Computed values

Ca2NiVO6 in Fm-3m; r2SCAN meta-GGA; largest local magnetic moment (spin contribution): 1.030 μB